Relaxed structures from a DFT study of Mo(acac)3 adsorbed on Mo(110) precovered with 9.1 H per nm²

They can include metastable forms and reference structures, such as a clean host or a free molecule. Learned potentials proposed many of the starting structures, and made any amorphous part.

A slab (C15H37Mo101O6), relaxed in rev-vdW-DF2 with the first 50 atoms held:
159
Lattice="13.6343 0 0 -4.5448 12.8545 0 0 0 27.5" pbc="T T F"
Mo 0 0 6
Mo 2.727 0 6
Mo 5.454 0 6
Mo 8.181 0 6
Mo 10.907 0 6
Mo -0.909 2.571 6
Mo 1.818 2.571 6
Mo 4.545 2.571 6
Mo 7.272 2.571 6
Mo 9.998 2.571 6
Mo -1.818 5.142 6
Mo 0.909 5.142 6
Mo 3.636 5.142 6
Mo 6.363 5.142 6
Mo 9.089 5.142 6
Mo -2.727 7.713 6
Mo 0 7.713 6
Mo 2.727 7.713 6
Mo 5.454 7.713 6
Mo 8.181 7.713 6
Mo -3.636 10.284 6
Mo -0.909 10.284 6
Mo 1.818 10.284 6
Mo 4.545 10.284 6
Mo 7.272 10.284 6
Mo 0.909 1.286 8.226
Mo 3.636 1.286 8.226
Mo 6.363 1.286 8.226
Mo 9.089 1.286 8.226
Mo 11.816 1.286 8.226
Mo 0 3.856 8.226
Mo 2.727 3.856 8.226
Mo 5.454 3.856 8.226
Mo 8.181 3.856 8.226
Mo 10.907 3.856 8.226
Mo -0.909 6.427 8.226
Mo 1.818 6.427 8.226
Mo 4.545 6.427 8.226
Mo 7.272 6.427 8.226
Mo 9.999 6.427 8.226
Mo -1.818 8.998 8.226
Mo 0.909 8.998 8.226
Mo 3.636 8.998 8.226
Mo 6.363 8.998 8.226
Mo 9.089 8.998 8.226
Mo -2.727 11.569 8.226
Mo 0 11.569 8.226
Mo 2.727 11.569 8.226
Mo 5.454 11.569 8.226
Mo 8.181 11.569 8.226
Mo 0.009 0.007 10.421
Mo 1.834 2.618 10.441
Mo 4.559 2.555 10.438
Mo 7.298 2.553 10.444
Mo 10.024 2.555 10.445
Mo 3.647 5.147 10.441
Mo 6.382 5.135 10.449
Mo 9.111 5.129 10.437
Mo 0.909 5.153 10.438
Mo -0.008 7.721 10.45
Mo 2.72 7.711 10.443
Mo 5.453 7.696 10.444
Mo 10.892 7.727 10.443
Mo -0.928 10.297 10.447
Mo 1.799 10.276 10.434
Mo 4.545 10.257 10.44
Mo 0.92 12.843 10.443
Mo 2.708 0.005 10.479
Mo -0.877 2.563 10.467
Mo -1.792 5.128 10.464
Mo 8.166 7.727 10.464
Mo 7.248 10.26 10.464
Mo 9.972 10.309 10.497
Mo 3.67 12.82 10.452
Mo 6.39 12.821 10.47
Mo 9.128 1.235 12.593
Mo 3.699 1.292 12.606
Mo 6.398 1.262 12.628
Mo 11.891 1.272 12.643
Mo 1.024 1.358 12.642
Mo 5.514 3.827 12.648
Mo 8.241 3.791 12.634
Mo 10.982 3.838 12.627
Mo 2.784 3.88 12.552
Mo 4.561 6.335 12.621
Mo 7.303 6.323 12.569
Mo -0.865 6.442 12.613
Mo 1.866 6.45 12.641
Mo 10.023 6.406 12.616
Mo 3.586 8.929 12.556
Mo -1.859 8.97 12.618
Mo 0.923 8.998 12.641
Mo 2.771 11.546 12.612
Mo 0.033 11.584 12.611
Mo 6.327 8.962 12.708
Mo 9.064 8.952 12.666
Mo -2.782 11.604 12.737
Mo 8.155 11.555 12.684
Mo 0.038 3.868 12.801
Mo 5.461 11.502 12.787
H -1.344 10.595 13.533
H 4.864 7.941 13.605
H 4.941 0.373 13.746
H 6.788 2.899 13.747
H 9.489 2.859 13.674
H 4.075 2.969 13.65
H 8.603 5.481 13.71
H 0.442 5.618 13.716
H 3.117 5.554 13.741
H 11.325 5.562 13.695
H -0.572 8.094 13.719
H 10.382 8.075 13.74
H 1.309 10.704 13.723
H 5.821 5.464 13.751
H 2.165 8.114 13.779
H 4.099 12.491 13.751
O 7.806 8.711 14.417
Mo -0.042 0.18 14.681
O 12.052 1.562 14.722
O 1.411 1.669 14.742
C 12.185 2.951 14.814
C 5.83 10.074 14.847
O 7.743 11.446 14.761
C 6.34 11.44 14.883
C 1.157 2.998 14.979
C 6.603 8.864 14.968
C -0.145 3.53 15.075
O -3.049 11.709 15.064
H 4.826 9.958 15.268
H 10.122 3.116 15.541
H 3.241 3.422 15.46
H -0.196 4.501 15.574
H 6.535 6.799 15.579
H -1.755 9.43 15.609
H 11.085 4.601 15.746
H -0.572 10.738 15.674
C 11.121 3.504 15.766
C 2.231 3.651 15.818
H 10.531 0.493 15.877
H 2.103 4.74 15.862
C 6.174 7.782 15.915
H 5.08 7.749 16.019
C 5.793 12.28 16.02
H 4.708 12.125 16.103
C -1.454 10.321 16.187
C -2.567 11.316 16.219
O 13.431 0.45 16.769
H 2.14 3.238 16.84
H 11.398 3.175 16.784
H 6.61 7.99 16.908
H 6.268 11.963 16.968
H -1.17 10.017 17.201
C -3.043 11.778 17.45
C -4.056 12.725 17.68
H -2.553 11.366 18.33
C 0.148 0.275 19.09
H 0.3 1.359 19.205
H 12.716 0.08 19.278
H -3.794 12.601 19.837

A slab (C15H37Mo101O6), relaxed in rev-vdW-DF2 with the first 50 atoms held:
159
Lattice="13.6343 0 0 -4.5448 12.8545 0 0 0 27.5" pbc="T T F"
Mo 0 0 6
Mo 2.727 0 6
Mo 5.454 0 6
Mo 8.181 0 6
Mo 10.907 0 6
Mo -0.909 2.571 6
Mo 1.818 2.571 6
Mo 4.545 2.571 6
Mo 7.272 2.571 6
Mo 9.998 2.571 6
Mo -1.818 5.142 6
Mo 0.909 5.142 6
Mo 3.636 5.142 6
Mo 6.363 5.142 6
Mo 9.089 5.142 6
Mo -2.727 7.713 6
Mo 0 7.713 6
Mo 2.727 7.713 6
Mo 5.454 7.713 6
Mo 8.181 7.713 6
Mo -3.636 10.284 6
Mo -0.909 10.284 6
Mo 1.818 10.284 6
Mo 4.545 10.284 6
Mo 7.272 10.284 6
Mo 0.909 1.286 8.226
Mo 3.636 1.286 8.226
Mo 6.363 1.286 8.226
Mo 9.089 1.286 8.226
Mo 11.816 1.286 8.226
Mo 0 3.856 8.226
Mo 2.727 3.856 8.226
Mo 5.454 3.856 8.226
Mo 8.181 3.856 8.226
Mo 10.907 3.856 8.226
Mo -0.909 6.427 8.226
Mo 1.818 6.427 8.226
Mo 4.545 6.427 8.226
Mo 7.272 6.427 8.226
Mo 9.999 6.427 8.226
Mo -1.818 8.998 8.226
Mo 0.909 8.998 8.226
Mo 3.636 8.998 8.226
Mo 6.363 8.998 8.226
Mo 9.089 8.998 8.226
Mo -2.727 11.569 8.226
Mo 0 11.569 8.226
Mo 2.727 11.569 8.226
Mo 5.454 11.569 8.226
Mo 8.181 11.569 8.226
Mo 2.729 0.001 10.442
Mo 5.452 0.004 10.449
Mo 8.182 0.003 10.448
Mo 10.912 0.013 10.448
Mo 1.817 2.557 10.43
Mo 4.524 2.568 10.443
Mo 7.233 2.558 10.438
Mo 12.713 2.574 10.441
Mo 11.771 5.139 10.435
Mo -2.684 7.736 10.448
Mo -0.882 10.287 10.444
Mo 1.849 10.286 10.447
Mo 4.56 10.291 10.431
Mo -4.542 12.849 10.442
Mo 9.966 2.583 10.461
Mo 3.635 5.139 10.496
Mo 6.388 5.115 10.478
Mo 9.092 5.139 10.464
Mo 0.884 5.157 10.472
Mo 0.006 7.728 10.468
Mo 2.736 7.698 10.452
Mo 5.472 7.69 10.458
Mo 8.224 7.686 10.457
Mo -3.601 10.274 10.455
Mo 7.285 10.276 10.455
Mo -0.037 3.809 12.527
Mo 3.613 1.243 12.635
Mo 6.35 1.243 12.582
Mo 9.082 1.233 12.578
Mo 11.788 1.25 12.6
Mo 0.903 1.268 12.622
Mo -0.838 6.425 12.619
Mo 4.59 6.453 12.612
Mo 0.964 9.013 12.559
Mo 3.734 9.005 12.592
Mo 6.441 9.023 12.57
Mo 9.189 9.025 12.622
Mo -2.673 11.547 12.619
Mo 0.055 11.586 12.623
Mo 8.221 11.562 12.643
Mo 5.441 3.842 12.738
Mo 8.146 3.752 12.668
Mo 10.862 3.774 12.717
Mo 2.705 3.879 12.654
Mo 7.289 6.417 12.725
Mo 10.088 6.5 12.66
Mo 2.763 11.527 12.654
Mo 5.467 11.502 12.662
Mo 1.797 6.36 12.766
Mo -1.745 8.993 12.833
H -1.272 4.753 13.589
H 3.22 7.429 13.649
H 7.756 8.219 13.636
H 7.651 0.34 13.672
H 10.362 0.342 13.702
H 2.167 0.372 13.738
H 4.886 0.362 13.737
H 13.084 0.372 13.71
H 1.219 2.913 13.669
H 3.941 2.88 13.699
H -1.378 10.739 13.743
H 1.329 10.738 13.722
H 9.507 10.689 13.747
H 3.999 10.646 13.807
H 6.771 10.655 13.753
H 2.447 5.139 14.044
O 0.167 6.797 14.405
Mo 9.072 5.167 14.682
O 10.739 6.538 14.705
C -0.173 8.124 14.671
O 7.899 3.464 14.774
C 5.976 5.831 14.816
O 7.304 6.243 14.812
C 6.544 3.32 14.965
O 10.624 3.822 14.961
C 5.668 4.425 15.018
C 10.845 7.872 14.99
H 1.901 8.809 15.028
C -1.517 8.503 15.075
H 6.714 1.197 15.414
H 11.755 1.434 15.42
H -0.616 2.67 15.36
H 5.305 7.825 15.387
H 4.701 4.239 15.491
H 8.744 8.146 15.513
C 0.91 8.802 15.512
H -1.548 9.442 15.632
H 4.086 6.541 15.651
C 5.157 6.778 15.685
H 5.13 1.92 15.822
C 6.212 2.1 15.788
H 0.645 9.834 15.769
C 9.744 8.435 15.861
H 9.799 9.53 15.921
C 12.168 2.307 15.959
C 11.123 3.359 16.085
H 1.013 8.203 16.435
H 5.512 6.654 16.726
H 6.579 2.278 16.817
O 8.964 5.313 16.774
H 12.528 1.974 16.941
H 9.867 8.015 16.876
C 10.705 3.788 17.346
C 9.69 4.712 17.646
H 11.217 3.332 18.192
C 9.379 5.05 19.079
H 9.517 6.13 19.24
H 8.32 4.829 19.286
H 10.009 4.498 19.786

A slab (C15H37Mo101O6), relaxed in rev-vdW-DF2 with the first 50 atoms held:
159
Lattice="13.6343 0 0 -4.5448 12.8545 0 0 0 27.5" pbc="T T F"
Mo 0 0 6
Mo 2.727 0 6
Mo 5.454 0 6
Mo 8.181 0 6
Mo 10.907 0 6
Mo -0.909 2.571 6
Mo 1.818 2.571 6
Mo 4.545 2.571 6
Mo 7.272 2.571 6
Mo 9.998 2.571 6
Mo -1.818 5.142 6
Mo 0.909 5.142 6
Mo 3.636 5.142 6
Mo 6.363 5.142 6
Mo 9.089 5.142 6
Mo -2.727 7.713 6
Mo 0 7.713 6
Mo 2.727 7.713 6
Mo 5.454 7.713 6
Mo 8.181 7.713 6
Mo -3.636 10.284 6
Mo -0.909 10.284 6
Mo 1.818 10.284 6
Mo 4.545 10.284 6
Mo 7.272 10.284 6
Mo 0.909 1.286 8.226
Mo 3.636 1.286 8.226
Mo 6.363 1.286 8.226
Mo 9.089 1.286 8.226
Mo 11.816 1.286 8.226
Mo 0 3.856 8.226
Mo 2.727 3.856 8.226
Mo 5.454 3.856 8.226
Mo 8.181 3.856 8.226
Mo 10.907 3.856 8.226
Mo -0.909 6.427 8.226
Mo 1.818 6.427 8.226
Mo 4.545 6.427 8.226
Mo 7.272 6.427 8.226
Mo 9.999 6.427 8.226
Mo -1.818 8.998 8.226
Mo 0.909 8.998 8.226
Mo 3.636 8.998 8.226
Mo 6.363 8.998 8.226
Mo 9.089 8.998 8.226
Mo -2.727 11.569 8.226
Mo 0 11.569 8.226
Mo 2.727 11.569 8.226
Mo 5.454 11.569 8.226
Mo 8.181 11.569 8.226
Mo 2.724 0.001 10.441
Mo 5.454 0.005 10.448
Mo 1.809 2.557 10.429
Mo 4.517 2.562 10.432
Mo 11.764 5.145 10.438
Mo -2.674 7.741 10.445
Mo 8.227 7.699 10.441
Mo -0.88 10.29 10.443
Mo 4.562 10.278 10.43
Mo 7.285 10.276 10.447
Mo 3.634 12.852 10.444
Mo 9.089 12.852 10.444
Mo 10.906 0.013 10.452
Mo 7.236 2.559 10.45
Mo 9.959 2.592 10.478
Mo 12.703 2.573 10.455
Mo 3.618 5.136 10.485
Mo 6.379 5.122 10.463
Mo 9.088 5.143 10.451
Mo 0.88 5.157 10.471
Mo 0.013 7.728 10.468
Mo 2.752 7.682 10.471
Mo 5.473 7.683 10.451
Mo -3.606 10.274 10.466
Mo 1.851 10.28 10.452
Mo -0.042 3.811 12.529
Mo 3.617 1.235 12.623
Mo 6.367 1.238 12.593
Mo 9.06 1.218 12.625
Mo 0.879 1.267 12.636
Mo 11.787 1.253 12.62
Mo 2.689 3.873 12.639
Mo -0.838 6.433 12.609
Mo 7.33 6.492 12.644
Mo 0.976 9.011 12.567
Mo 3.736 8.997 12.591
Mo 6.457 9.013 12.564
Mo 9.156 9.042 12.589
Mo 5.469 11.476 12.64
Mo -2.673 11.571 12.629
Mo 0.053 11.582 12.613
Mo 8.224 11.573 12.646
Mo 5.425 3.832 12.682
Mo 8.105 3.803 12.702
Mo 10.843 3.871 12.733
Mo 4.636 6.4 12.722
Mo 10.072 6.545 12.659
Mo 2.773 11.546 12.658
Mo 1.802 6.364 12.779
Mo -1.739 9.009 12.822
H 10.437 2.202 13.616
H -1.267 4.775 13.593
H 10.342 0.208 13.671
H 2.159 0.391 13.75
H 4.893 0.359 13.729
H 1.221 2.906 13.662
H 3.951 2.874 13.665
H 3.251 7.408 13.69
H 6.78 10.633 13.746
H 1.337 10.71 13.695
H 9.518 10.711 13.728
H -1.375 10.757 13.739
H 7.615 0.373 13.758
H 13.068 0.395 13.755
H 4.002 10.639 13.796
H 2.404 5.12 14.049
O 0.11 6.812 14.424
Mo 8.958 5.318 14.686
O 7.28 6.546 14.723
O 10.644 6.652 14.709
C -0.213 8.138 14.696
C 6.235 3.703 14.831
O 7.642 3.747 14.759
C 5.913 6.292 14.843
C 5.461 4.926 14.915
C 10.788 8 14.918
H 1.872 8.799 15.021
O 10.559 4.069 15.052
C -1.547 8.565 15.072
H 8.678 8.536 15.171
H 4.481 4.802 15.383
H 5.464 8.332 15.436
H 6.276 1.632 15.471
H 12.248 2.077 15.498
C 0.886 8.808 15.517
H -0.436 3.561 15.582
H -1.554 9.514 15.612
C 9.652 8.645 15.681
H 4.73 2.463 15.793
C 5.821 2.588 15.771
C 5.283 7.302 15.78
H 0.639 9.845 15.774
H 4.199 7.148 15.865
H 9.84 9.711 15.859
C 12.412 2.986 16.1
C 11.162 3.797 16.183
H 0.997 8.212 16.442
H 9.549 8.123 16.65
H 6.177 2.824 16.791
O 8.791 5.524 16.775
H 5.744 7.181 16.779
H -0.861 2.706 17.096
C 10.684 4.223 17.425
C 9.552 5.018 17.676
H 11.253 3.893 18.292
C 9.16 5.338 19.094
H 9.113 6.43 19.225
H 8.148 4.95 19.286
H 9.854 4.913 19.827

A slab (C15H37Mo101O6), relaxed in rev-vdW-DF2 with the first 50 atoms held:
159
Lattice="13.6343 0 0 -4.5448 12.8545 0 0 0 27.5" pbc="T T F"
Mo 0 0 6
Mo 2.727 0 6
Mo 5.454 0 6
Mo 8.181 0 6
Mo 10.907 0 6
Mo -0.909 2.571 6
Mo 1.818 2.571 6
Mo 4.545 2.571 6
Mo 7.272 2.571 6
Mo 9.998 2.571 6
Mo -1.818 5.142 6
Mo 0.909 5.142 6
Mo 3.636 5.142 6
Mo 6.363 5.142 6
Mo 9.089 5.142 6
Mo -2.727 7.713 6
Mo 0 7.713 6
Mo 2.727 7.713 6
Mo 5.454 7.713 6
Mo 8.181 7.713 6
Mo -3.636 10.284 6
Mo -0.909 10.284 6
Mo 1.818 10.284 6
Mo 4.545 10.284 6
Mo 7.272 10.284 6
Mo 0.909 1.286 8.226
Mo 3.636 1.286 8.226
Mo 6.363 1.286 8.226
Mo 9.089 1.286 8.226
Mo 11.816 1.286 8.226
Mo 0 3.856 8.226
Mo 2.727 3.856 8.226
Mo 5.454 3.856 8.226
Mo 8.181 3.856 8.226
Mo 10.907 3.856 8.226
Mo -0.909 6.427 8.226
Mo 1.818 6.427 8.226
Mo 4.545 6.427 8.226
Mo 7.272 6.427 8.226
Mo 9.999 6.427 8.226
Mo -1.818 8.998 8.226
Mo 0.909 8.998 8.226
Mo 3.636 8.998 8.226
Mo 6.363 8.998 8.226
Mo 9.089 8.998 8.226
Mo -2.727 11.569 8.226
Mo 0 11.569 8.226
Mo 2.727 11.569 8.226
Mo 5.454 11.569 8.226
Mo 8.181 11.569 8.226
Mo 4.532 2.565 10.427
Mo 9.992 2.597 10.446
Mo 12.725 2.565 10.433
Mo 3.628 5.106 10.431
Mo 9.099 5.166 10.441
Mo -2.707 7.709 10.444
Mo 5.467 7.764 10.425
Mo -3.627 10.275 10.44
Mo 7.289 10.302 10.444
Mo -1.817 12.836 10.44
Mo 0.915 12.823 10.44
Mo 9.082 12.844 10.443
Mo 8.173 0.015 10.495
Mo 10.885 0.018 10.458
Mo 1.8 2.543 10.452
Mo 7.281 2.56 10.459
Mo -1.811 5.138 10.455
Mo 0.947 5.115 10.49
Mo 6.387 5.149 10.453
Mo 0.041 7.679 10.462
Mo 2.763 7.689 10.484
Mo 8.194 7.718 10.451
Mo -0.886 10.261 10.456
Mo 1.862 10.251 10.479
Mo 4.537 10.304 10.457
Mo 3.65 1.188 12.545
Mo 4.658 6.413 12.512
Mo 0.907 1.19 12.611
Mo 6.244 1.2 12.565
Mo 0.015 3.78 12.619
Mo 5.458 3.762 12.63
Mo 10.94 3.874 12.583
Mo -0.831 6.379 12.645
Mo 10.062 6.413 12.631
Mo 7.298 6.458 12.637
Mo -1.772 8.931 12.639
Mo 0.997 8.913 12.626
Mo 6.396 9.026 12.561
Mo 9.171 9.018 12.624
Mo -0.011 11.454 12.58
Mo 5.497 11.597 12.607
Mo 8.214 11.565 12.646
Mo 11.781 1.285 12.663
Mo 9.09 1.368 12.749
Mo 8.131 3.848 12.709
Mo -2.692 11.512 12.66
Mo 2.744 11.585 12.704
Mo 2.755 3.734 12.788
Mo 1.945 6.385 12.768
Mo 3.723 8.99 12.85
H 7.769 8.131 13.589
H 2.231 0.31 13.696
H 10.413 0.416 13.741
H 13.073 0.387 13.745
H 1.17 2.78 13.675
H 12.16 2.945 13.735
H 0.392 5.389 13.715
H 8.657 5.535 13.654
H 11.333 5.54 13.735
H -0.493 8.02 13.707
H 1.272 10.594 13.711
H 6.781 10.694 13.68
H 10.407 8.1 13.75
H -1.418 10.601 13.751
H 9.472 10.67 13.771
H 4.091 10.751 13.759
O 6.967 0.414 14.32
O 5.486 6.761 14.456
C 8.15 2.547 14.75
O 5.797 3.541 14.697
Mo 4.192 5.08 14.656
C 5.123 8.118 14.722
C 8.093 1.084 14.774
C 7.195 3.707 14.786
O 2.502 6.35 14.86
C 2.541 7.701 15.028
O 2.917 3.547 15.085
C 3.752 8.451 15.065
H 9.048 2.849 15.301
H 7.156 8.612 15.419
H 0.465 7.682 15.649
H 3.663 9.375 15.644
H 1.867 1.15 15.672
C 6.109 8.742 15.712
H 4.387 12.168 15.673
H 0.579 2.349 15.814
H 7.039 5.649 15.756
H 1.242 9.288 15.771
H 5.916 9.816 15.833
C 8.776 0.374 15.919
C 7.558 4.692 15.888
H 8.639 4.882 15.913
C 1.398 8.206 15.882
H 9.75 0.827 16.145
C 1.521 2.006 16.273
C 2.538 3.1 16.259
O 4.471 5.36 16.701
H 5.958 8.24 16.686
H 8.139 0.435 16.821
H 7.25 4.271 16.863
H 1.653 7.997 16.937
H 1.319 1.671 17.297
C 3.039 3.607 17.465
C 3.939 4.668 17.649
H 2.659 3.131 18.367
C 4.344 5.082 19.038
H 5.434 4.979 19.147
H 4.106 6.146 19.188
H 3.847 4.488 19.813
